{"compound": "gaseous SnCl3(OCH2CF3)", "system": "name: trichloro(2,2,2-trifluoroethoxo)tin", "method": "binary-encounter-Bethe (BEB) theory on G0W0 levels//ωB97X-D3(BJ)", "remark": "not checked against measurements", "electron-impact ionization rate coefficient (Maxwellian electrons, kT = 2 eV) [m³/s]": 2.2e-16, "electron-impact ionization rate coefficient (Maxwellian electrons, kT = 3 eV) [m³/s]": 2.5e-15, "electron-impact ionization rate coefficient (Maxwellian electrons, kT = 5 eV) [m³/s]": 2e-14, "electron-impact ionization rate coefficient (Maxwellian electrons, kT = 10 eV) [m³/s]": 1.3e-13}
{"compound": "gaseous BO2", "system": "name: boron dioxide", "method": "binary-encounter-Bethe (BEB) theory on Hartree-Fock orbitals with an ωB97M-V threshold", "remark": "not checked against measurements", "electron-impact ionization rate coefficient (Maxwellian electrons, kT = 2 eV) [m³/s]": 1.7e-17, "electron-impact ionization rate coefficient (Maxwellian electrons, kT = 3 eV) [m³/s]": 2.3e-16}
{"compound": "gaseous IrH(PF3)", "system": "name: hydrido(trifluorophosphine)iridium", "method": "binary-encounter-Bethe (BEB) theory on G0W0 levels//ωB97X-D3(BJ)", "remark": "not checked against measurements", "electron-impact ionization rate coefficient (Maxwellian electrons, kT = 2 eV) [m³/s]": 8.4e-16, "electron-impact ionization rate coefficient (Maxwellian electrons, kT = 3 eV) [m³/s]": 4.9e-15, "electron-impact ionization rate coefficient (Maxwellian electrons, kT = 5 eV) [m³/s]": 2.4e-14, "electron-impact ionization rate coefficient (Maxwellian electrons, kT = 10 eV) [m³/s]": 1.1e-13}
{"compound": "gaseous MoO2(NH2)", "system": "name: amidodioxomolybdenum", "method": "binary-encounter-Bethe (BEB) theory on G0W0 levels//ωB97X-D3(BJ)", "remark": "not checked against measurements", "electron-impact ionization rate coefficient (Maxwellian electrons, kT = 2 eV) [m³/s]": 2.4e-16, "electron-impact ionization rate coefficient (Maxwellian electrons, kT = 3 eV) [m³/s]": 2e-15, "electron-impact ionization rate coefficient (Maxwellian electrons, kT = 5 eV) [m³/s]": 1.3e-14, "electron-impact ionization rate coefficient (Maxwellian electrons, kT = 10 eV) [m³/s]": 6.9e-14}
{"compound": "gaseous SbH2Ph", "system": "name: dihydrido(phenyl)antimony", "method": "binary-encounter-Bethe (BEB) theory on G0W0 levels//ωB97X-D3(BJ)", "remark": "not checked against measurements", "electron-impact ionization rate coefficient (Maxwellian electrons, kT = 2 eV) [m³/s]": 8.2e-16, "electron-impact ionization rate coefficient (Maxwellian electrons, kT = 3 eV) [m³/s]": 5.8e-15, "electron-impact ionization rate coefficient (Maxwellian electrons, kT = 5 eV) [m³/s]": 3.3e-14, "electron-impact ionization rate coefficient (Maxwellian electrons, kT = 10 eV) [m³/s]": 1.6e-13}
{"compound": "gaseous ZnMe(SiH3)", "system": "name: methyl(silyl)zinc", "method": "binary-encounter-Bethe (BEB) theory on G0W0 levels//ωB97X-D3(BJ)", "remark": "not checked against measurements", "electron-impact ionization rate coefficient (Maxwellian electrons, kT = 2 eV) [m³/s]": 3.7e-16, "electron-impact ionization rate coefficient (Maxwellian electrons, kT = 3 eV) [m³/s]": 2.8e-15, "electron-impact ionization rate coefficient (Maxwellian electrons, kT = 5 eV) [m³/s]": 1.7e-14, "electron-impact ionization rate coefficient (Maxwellian electrons, kT = 10 eV) [m³/s]": 8.5e-14}
{"compound": "gaseous Fe(dmbd)(CO)2", "system": "name: dicarbonyl(2,3-dimethylbutadiene)iron", "method": "binary-encounter-Bethe (BEB) theory on Hartree-Fock orbitals with an ωB97M-V threshold", "remark": "not checked against measurements; a ground state's spin is unsure", "electron-impact ionization rate coefficient (Maxwellian electrons, kT = 2 eV) [m³/s]": 9.5e-16, "electron-impact ionization rate coefficient (Maxwellian electrons, kT = 3 eV) [m³/s]": 5.3e-15}
{"compound": "gaseous ZnH(OiPr)", "system": "name: hydrido(isopropoxo)zinc", "method": "binary-encounter-Bethe (BEB) theory on G0W0 levels//ωB97X-D3(BJ)", "remark": "not checked against measurements", "electron-impact ionization rate coefficient (Maxwellian electrons, kT = 2 eV) [m³/s]": 2.6e-16, "electron-impact ionization rate coefficient (Maxwellian electrons, kT = 3 eV) [m³/s]": 2.3e-15, "electron-impact ionization rate coefficient (Maxwellian electrons, kT = 5 eV) [m³/s]": 1.6e-14, "electron-impact ionization rate coefficient (Maxwellian electrons, kT = 10 eV) [m³/s]": 8.7e-14}
{"compound": "gaseous Ir(C2H4)2", "system": "name: bis(ethylene)iridium", "method": "binary-encounter-Bethe (BEB) theory on G0W0 levels//ωB97X-D3(BJ)", "remark": "not checked against measurements", "electron-impact ionization rate coefficient (Maxwellian electrons, kT = 2 eV) [m³/s]": 1.4e-15, "electron-impact ionization rate coefficient (Maxwellian electrons, kT = 3 eV) [m³/s]": 8e-15, "electron-impact ionization rate coefficient (Maxwellian electrons, kT = 5 eV) [m³/s]": 3.9e-14, "electron-impact ionization rate coefficient (Maxwellian electrons, kT = 10 eV) [m³/s]": 1.7e-13}
{"compound": "gaseous MoF3Cl", "system": "name: chlorotrifluoromolybdenum", "method": "binary-encounter-Bethe (BEB) theory on G0W0 levels//ωB97X-D3(BJ)", "remark": "not checked against measurements", "electron-impact ionization rate coefficient (Maxwellian electrons, kT = 2 eV) [m³/s]": 1.4e-16, "electron-impact ionization rate coefficient (Maxwellian electrons, kT = 3 eV) [m³/s]": 1.3e-15, "electron-impact ionization rate coefficient (Maxwellian electrons, kT = 5 eV) [m³/s]": 1e-14, "electron-impact ionization rate coefficient (Maxwellian electrons, kT = 10 eV) [m³/s]": 6.2e-14}
{"compound": "gaseous Hf(SH)3", "system": "name: tris(sulfanyl)hafnium", "method": "binary-encounter-Bethe (BEB) theory on G0W0 levels//ωB97X-D3(BJ)", "remark": "not checked against measurements", "electron-impact ionization rate coefficient (Maxwellian electrons, kT = 2 eV) [m³/s]": 9.9e-16, "electron-impact ionization rate coefficient (Maxwellian electrons, kT = 3 eV) [m³/s]": 6.5e-15, "electron-impact ionization rate coefficient (Maxwellian electrons, kT = 5 eV) [m³/s]": 3.5e-14, "electron-impact ionization rate coefficient (Maxwellian electrons, kT = 10 eV) [m³/s]": 1.5e-13}
{"compound": "gaseous Si(OEt)", "system": "name: ethoxosilicon", "method": "binary-encounter-Bethe (BEB) theory on G0W0 levels//ωB97X-D3(BJ)", "remark": "not checked against measurements", "electron-impact ionization rate coefficient (Maxwellian electrons, kT = 2 eV) [m³/s]": 9.2e-16, "electron-impact ionization rate coefficient (Maxwellian electrons, kT = 3 eV) [m³/s]": 4.5e-15, "electron-impact ionization rate coefficient (Maxwellian electrons, kT = 5 eV) [m³/s]": 2.1e-14, "electron-impact ionization rate coefficient (Maxwellian electrons, kT = 10 eV) [m³/s]": 8.9e-14}
{"compound": "gaseous ZrCl3(SMe)", "system": "name: trichloro(methanethiolato)zirconium", "method": "binary-encounter-Bethe (BEB) theory on G0W0 levels//ωB97X-D3(BJ)", "remark": "not checked against measurements", "electron-impact ionization rate coefficient (Maxwellian electrons, kT = 2 eV) [m³/s]": 4.6e-16, "electron-impact ionization rate coefficient (Maxwellian electrons, kT = 3 eV) [m³/s]": 4.3e-15, "electron-impact ionization rate coefficient (Maxwellian electrons, kT = 5 eV) [m³/s]": 3e-14, "electron-impact ionization rate coefficient (Maxwellian electrons, kT = 10 eV) [m³/s]": 1.5e-13}
{"compound": "gaseous Mn(O2CH)2", "system": "name: bis(formato)manganese", "method": "binary-encounter-Bethe (BEB) theory on Hartree-Fock orbitals with an ωB97M-V threshold", "remark": "not checked against measurements", "electron-impact ionization rate coefficient (Maxwellian electrons, kT = 2 eV) [m³/s]": 9.8e-17, "electron-impact ionization rate coefficient (Maxwellian electrons, kT = 3 eV) [m³/s]": 1e-15, "electron-impact ionization rate coefficient (Maxwellian electrons, kT = 5 eV) [m³/s]": 8.8e-15}
{"compound": "gaseous V(vinyl)4", "system": "name: tetravinylvanadium", "method": "binary-encounter-Bethe (BEB) theory on Hartree-Fock orbitals with an ωB97M-V threshold", "remark": "not checked against measurements", "electron-impact ionization rate coefficient (Maxwellian electrons, kT = 2 eV) [m³/s]": 7.6e-16, "electron-impact ionization rate coefficient (Maxwellian electrons, kT = 3 eV) [m³/s]": 5.6e-15, "electron-impact ionization rate coefficient (Maxwellian electrons, kT = 5 eV) [m³/s]": 3.4e-14, "electron-impact ionization rate coefficient (Maxwellian electrons, kT = 10 eV) [m³/s]": 1.7e-13}
{"compound": "gaseous Al(iBu)3", "system": "name: triisobutylaluminium (TIBA)", "method": "binary-encounter-Bethe (BEB) theory on G0W0 levels//ωB97X-D3(BJ)", "remark": "not checked against measurements", "electron-impact ionization rate coefficient (Maxwellian electrons, kT = 2 eV) [m³/s]": 9.1e-16, "electron-impact ionization rate coefficient (Maxwellian electrons, kT = 3 eV) [m³/s]": 7.8e-15, "electron-impact ionization rate coefficient (Maxwellian electrons, kT = 5 eV) [m³/s]": 5.3e-14, "electron-impact ionization rate coefficient (Maxwellian electrons, kT = 10 eV) [m³/s]": 2.8e-13}